Computed values

Q: What does HSE06 hybrid DFT give for GaAl4PAs4 (Cm)?
A: The shortest distance between two atoms is 2.378 Å.

Q: What does DFT-LDA give for a 2D sheet of ZrSnSSe3 (Pm) (number of layers: 2) (remark: doubtful)?
A: The electron affinity is 5.63 eV.

Task: estimate the PBEsol+D3(BJ) result for a 2D sheet of BiSbSeTe2 (R3m) (number of layers: 3) (remark: doubtful).
Answer: ionization energy 5.59 eV

Q: What does r2SCAN meta-GGA give for a neutral Zn antisite on the Sc site in ScZrZn2 (Fm-3m) (32 atoms per supercell)?
A: The density of states within about 0.4 eV of the Fermi level is 0.707 states/eV per atom.